Calculated properties

hydroxylated alpha-Al2O3 (0001) surface with 15.3 bridging OH groups per square nanometre, reaction O-SiMe3* + ZnEt2 → O-ZnEt* + SiMe3Et (inhibitor's displacement; following O-H* + SiMe3(NMe2) → O-SiMe3* + HNMe2; the grafted Si is bonded to one O of the surface), surface cell area 1.37 nm²
functional: transition-state theory on r2SCAN+rVV10
remark: not checked against measurements; a lower path may exist
log10 of the rate coefficient in s⁻¹ for crossing the barrier out of the adsorbed state at 100 °C: -34.0
log10 of the rate coefficient in s⁻¹ for crossing the barrier out of the adsorbed state at 200 °C: -24.1
log10 of the rate coefficient in s⁻¹ for crossing the barrier out of the adsorbed state at 300 °C: -17.6
log10 of the rate coefficient in s⁻¹ for crossing the barrier out of the adsorbed state at 400 °C: -13.0